Q: What does r2SCAN+rVV10, averaged at 300 K give for chalcopyrite AgFeSe<sub>2</sub>?
A: The average effective mass of holes is 0.75 mₑ.

Task: estimate the RPBE against the same structure result for B20 PtGa (compare: structure).
Answer: RPBE energy relative to the lower-energy structure reported for its trial 32 meV atom⁻¹

Q: What does LDA give for W3Pt (P21/m)?
A: The reflectivity at 58.4 nm (TDDFT) is 37.3 %, the reflectivity at 30.4 nm (TDDFT) is 1.25 %, the TD-DFT optical penetration depth δ<sub>p</sub> at λ = 58.4 nm is 4.9 nm and the TD-DFT optical penetration depth δ<sub>p</sub> at λ = 30.4 nm is 10.8 nm.

Task: estimate the r2SCAN+rVV10 result for TiTe (P63/mmc).
Answer: solar absorptance α<sub>s</sub> (flat surface) 58 %, plasmonic quality factor −ε<sub>1</sub>/ε<sub>2</sub> at 633 nm 0.00, reflectivity at 633 nm 35 %, T<sub>vis</sub> (daylight, 10 nm thick film) 45 % and 633 nm reflectivity contrast between light polarizations 4 points